{"compound": "InGaZnO4", "space_group": "P2/m", "system": "Al on Zn's site next to interstitial O, Ga and Zn ordered in rows, charge 0, spin 1/2, about C1 symmetry, nucleus: Zn with 5 O at 2.00 to 2.22 Å, 2.38 Å from the atom with the most spin", "method": "r2SCAN on HSE06 geometries", "remark": "this charge is never the stable one; the isotropic part lacks core polarization", "a_iso(⁶⁷Zn) [MHz]": -8.16, "Zn-67 anisotropic HFCC A_dip (A∥ = A_iso + 2A_dip) [MHz]": 1.95}
{"compound": "wurtzite zinc(II) oxide", "system": "In_Zn–V_Zn, charge 0, spin 1/2, about C1 symmetry, nucleus: Zn with 4 O at 1.92 to 2.01 Å, 2.01 Å from the atom with the most spin", "method": "PBEsol on HSE06 geometries", "remark": "the isotropic part lacks core polarization", "a_iso(⁶⁷Zn) [MHz]": -12.9, "Zn-67 anisotropic HFCC A_dip (A∥ = A_iso + 2A_dip) [MHz]": 2.63}